DFT results

When RhC6N6H3 (P-31m) (-1.2% biaxial strain in the (0001) plane) is calculated with PBEsol, the average volume per atom is 13.6 Å3/atom.
When C₃H₆N₈O₆ (P1̄, no. 2) (pressurized to 2 GPa) is calculated with HSE06+D3(BJ), the calculated band-gap energy is 3.09 eV.